Computed values

According to r2SCAN+rVV10, Zn-doped layered hexagonal BeO (33.3% of cation sites, layers held flat) (stress-free, one quasi-random Be32Zn16O48 cell) (remark: not checked against measurements) has a unit-cell dimension a of 2.899 angstrom and a lattice constant c of 4.933 angstrom.
According to GGA-PBEsol, layered hexagonal phase of GaN containing magnesium at 16.7% and silicon at 16.7% of the cation sites, constrained to stay flat (clamped to the wurtzite phase's (0001) plane at +2% biaxial strain, one quasi-random Ga32Mg8Si8N48 cell) (remark: not checked against measurements) has a unit-cell dimension a of 3.235 angstrom and a lattice constant c of 4.726 angstrom.
According to GGA-PBEsol, ZnO:Sc with compensating cation vacancies, layered hexagonal with the layers fixed flat, cation-site fractions 8.33% Sc and 4.17% vacant (stress-free, one quasi-random Zn42Sc4O48 cell) has a unit-cell dimension a of 3.424 angstrom and a lattice constant c of 4.492 angstrom.
According to r²SCAN, layered hexagonal phase of GaN containing lithium at 4.17% and phosphorus at 4.17% of the cation sites, constrained to stay flat (stress-free, one quasi-random Ga44Li2P2N48 cell) (remark: not checked against measurements) has a unit-cell dimension a of 3.274 angstrom and a lattice constant c of 4.819 angstrom.
At the r²SCAN level, zb-ZnS:Cd with Cd on 16.7% of cation sites (stress-free, one quasi-random Zn40Cd8S48 cell) (remark: not checked against measurements) shows a unit-cell dimension a of 5.469 angstrom.
At the r2SCAN+rVV10 level, perovskite SrZrO₃ with 1 Zr replaced by Ga and 1 O by F in a supercell of 8 formula units (lowest arrangement found, stress-free, space group P1, pseudocubic axes a ≤ b ≤ c) (remark: not checked against measurements) shows a length of lattice vector a of 4.070 angstrom, a b of 4.072 angstrom, a lattice parameter c of 4.096 angstrom, a formula-unit volume of 67.88 Å³, an average cation–anion–cation bond angle between linked octahedra of 156.8 degrees and a maximum lattice angle deviation from 90° of 0.2 degrees.
According to GGA-PBEsol, zinc blende GaN with Sr on 16.7% of the cation sites and Sn on 16.7% of the cation sites (stress-free, one quasi-random Ga32Sr8Sn8N48 cell) (remark: not checked against measurements) has a unit-cell dimension a of 4.733 angstrom.
According to DFT-LDA, ZrO₂:(Ge,Sn) in the polar Pca2₁ phase, on 3.12% and 3.12% of cation sites respectively (stress-free, one quasi-random Zr30GeSnO64 cell) (remark: not checked against measurements) has a unit-cell dimension a of 5.222 angstrom, a lattice parameter b of 5.006 angstrom and a lattice constant c of 5.027 angstrom.
At the r2SCAN+rVV10 level, cubic rocksalt (B1) GaN with beryllium and hafnium substituting 16.7% and 16.7% of the cations, respectively (stress-free, one quasi-random Ga32Be8Hf8N48 cell) (remark: not checked against measurements) shows a unit-cell dimension a of 4.279 angstrom.
According to r2SCAN+rVV10, an anatase TiO₂/HfO₂ (100) superlattice (3 and 1 cation planes in turn, stress-free, space group P21/m, the ideal anatase cell's axes) (remark: not checked against measurements) has a length of lattice vector a of 3.810 angstrom, a b of 3.842 angstrom, a lattice parameter c of 9.827 angstrom, a formula-unit volume of 35.96 Å³ and a maximum lattice angle deviation from 90° of 0.5 degrees.
According to r2SCAN+rVV10, Mg-W codoped zincblende GaN with 25% and 8.33% of the cations replaced, respectively (stress-free, one quasi-random Ga32Mg12W4N48 cell) (remark: not checked against measurements) has a unit-cell dimension a of 4.567 angstrom.
At the GGA-PBEsol level, oxygen-substituted layered hexagonal Al₀.₇₅Sc₀.₂₅N, held flat, with O on 6.25% of anion sites and charge-compensating vacancies on 2.08% of cation sites (clamped to the wurtzite phase's (0001) plane at +2% biaxial strain, one quasi-random Al35Sc12N45O3 cell) (remark: not checked against measurements) shows a unit-cell dimension a of 3.292 angstrom and a lattice constant c of 4.359 angstrom.
According to r2SCAN+rVV10, polar orthorhombic (Pca21) Hf0.5Zr0.5O2 with Tm on 6.25% of the cation sites and compensating vacancies on 1.56% of the O sites (stress-free, one quasi-random Hf15Zr15Tm2O63 cell) (remark: not checked against measurements) has a unit-cell dimension a of 5.259 angstrom, a lattice parameter b of 5.052 angstrom and a lattice constant c of 5.088 angstrom.
According to GGA-PBEsol, layered hexagonal phase of GaN containing lithium at 8.33% and zirconium at 16.7% of the cation sites, constrained to stay flat (stress-free, one quasi-random Ga36Zr8Li4N48 cell) (remark: not checked against measurements) has a unit-cell dimension a of 3.407 angstrom and a lattice constant c of 4.619 angstrom.
At the r²SCAN level, Zn-Ti codoped zincblende Al₀.₆₇Sc₀.₃₃N with 2.08% and 2.08% of the cations replaced, respectively (stress-free, one quasi-random Al30Sc16TiZnN48 cell) (remark: not checked against measurements) shows a unit-cell dimension a of 4.546 angstrom.
According to r2SCAN+rVV10, layered hexagonal phase of AlN containing calcium at 16.7% and zirconium at 16.7% of the cation sites, constrained to stay flat (clamped to the wurtzite phase's (0001) plane at +3% biaxial strain, one quasi-random Al32Ca8Zr8N48 cell) (remark: not checked against measurements) has a unit-cell dimension a of 3.405 angstrom and a lattice constant c of 4.517 angstrom.
According to GGA-PBEsol, rock salt Al0.67Sc0.33N with Zn on 4.17% of the cation sites and Hf on 4.17% of the cation sites (stress-free, one quasi-random Al28Sc16Hf2Zn2N48 cell) (remark: not checked against measurements) has a unit-cell dimension a of 4.246 angstrom.
According to r2SCAN+rVV10, zb-AlN:Nd with Nd on 4.17% of cation sites (stress-free, one quasi-random Al46Nd2N48 cell) (remark: not checked against measurements) has a unit-cell dimension a of 4.410 angstrom.
According to r²SCAN, sphalerite-type Al₀.₇₅Sc₀.₂₅N with 4.17% Ca occupancy of the cation sites and 4.17% O occupancy of the anion sites (stress-free, one quasi-random Al34Sc12Ca2N46O2 cell) (remark: not checked against measurements) has a unit-cell dimension a of 4.526 angstrom.
At the GGA-PBEsol level, cubic rocksalt (B1) GaN with calcium and niobium substituting 25% and 12.5% of the cations, respectively (stress-free, one quasi-random Ga30Ca12Nb6N48 cell) (remark: not checked against measurements) shows a unit-cell dimension a of 4.514 angstrom.
In the lab, CoAl (β, CsCl type, Pm-3m) at ambient pressure shows a = 2.864 Å. According to r²SCAN, cubic cobalt aluminide (CoAl) in Pm3̄m (under a constant hydrostatic tension of 2 GPa) has a length of lattice vector a of 2.829 angstrom.
According to r²SCAN, layered hexagonal (held flat) ZnS with Cd on 25% of the cation sites (stress-free, one quasi-random Zn36Cd12S48 cell) (remark: not checked against measurements) has a unit-cell dimension a of 4.044 angstrom and a lattice constant c of 5.937 angstrom.
At the GGA-PBEsol level, layered hexagonal phase of AlN containing zinc at 8.33% and germanium at 8.33% of the cation sites, constrained to stay flat (stress-free, one quasi-random Al40Zn4Ge4N48 cell) (remark: not checked against measurements) shows a unit-cell dimension a of 3.306 angstrom and a lattice constant c of 4.230 angstrom.
According to r²SCAN, cubic rocksalt (B1) AlN with beryllium and zirconium substituting 4.17% and 4.17% of the cations, respectively (stress-free, one quasi-random Al44Be2Zr2N48 cell) (remark: not checked against measurements) has a unit-cell dimension a of 4.073 angstrom.